Calculated properties

Ca3Mn4Si4 in I-43m | GGA-PBE | largest spin moment on one atom: 1.860 μB